formula; system; method; remark; result
(010)-oriented α-MoO3 with 0.8 HF/nm² adsorbed on a previously adsorbate-free surface; reaction HF(g) → HF(surface, split or whole), 1.29 nm² surface cell; (RPA+rSE)@PBEsol//r2SCAN+rVV10; "not checked against measurements; rSE may overbind here; the slab may be too thin"; mean reaction energy (from zero up to this coverage) -0.29 eV
bare W(110) versus methylated amorphous SiO2 (a model of SiOCH), with 2.8 Si-CH3 and 1.4 OH per nm²; "initial uptake of tetrakis(dimethylamido)hafnium after the inhibitor trimethoxy(propyl)silane (100 Pa; a full layer wherever it stays), precursor at 10 Pa"; transition-state theory on rev-vdW-DF2//r2SCAN+rVV10 (no better than guessing on published processes); "this method missed its lab check on sticking probabilities; first steps on ideal surfaces, not a film's selectivity; one patch of a glass that a learned potential made; the slab may have a lower form; this approach missed its lab check on selectivity"; log10 of the uptake rate on W(110) over that on SiOCH (150 °C) -18.8
(Zn, Nb)-codoped GaN in the rocksalt structure (33.3% and 16.7% of cation sites, respectively); fully relaxed, single Ga24Zn16Nb8N48 SQS; HSE06 on r2SCAN+rVV10 geometries; the same calculation in r2SCAN+rVV10 missed its lab check; energy relative to the wurtzite phase 529.1 meV per formula unit
pair of neutral Rb and Xe atoms in vacuum; lowest electronic state found, unrestricted calculation; scalar-relativistic r2SCAN; -; "net number of unpaired spins (0.3 Å apart) 1; net number of unpaired spins (0.35 Å apart) 1; net number of unpaired spins (0.4 Å apart) 1; net number of unpaired spins (0.45 Å apart) 1; net number of unpaired spins (0.5 Å apart) 5; net number of unpaired spins (0.6 Å apart) 3"
non-crystalline TiO2 with 4.1 surface OH groups per square nanometer; reaction Ti(NMe2)4 → Ti(NMe2)3* + NMe2* (Ti(NMe2)4 = tetrakis(dimethylamido)titanium), 1.46 nm² supercell; r2SCAN+rVV10; one patch of a glass that a learned potential made; "Bader charge of the reacting O atom at the transition state -1.22 e; Bader charge of the reacting N atom at the transition state -1.19 e"
substitutional chlorine impurity (Cl_O) in amorphous InGaZnO4; mean over sites, Fermi level at the conduction band minimum, against ½Cl2 and ½O2; HSE; "a learned potential made the glass; not checked against measurements"; formation energy (charge +1) 1.84 eV
aqueous cleavage of the Ge-S bond of Ge(OH)3-SGeH3 (a cluster model of sulfur-passivated germanium) by H2O2 (keeping its O-O bond); 3 additional explicit H₂O, etchant at 1 mol L⁻¹, associative reaction path; B3LYP-D4/C-PCM; this method missed its lab check; Gibbs energy rise at 25 °C (between the two points that set ωB97M-V's barrier) 101.2 kJ/mol
Mg1 O1; Zn interstitial, most stable configuration on the diffusion path; r²SCAN; not checked against measurements; "relaxation volume (charge +2, Fermi level at the valence band top) 24.1 Å³; relaxation volume (charge +2, Fermi level at the conduction band bottom) 43.7 Å³"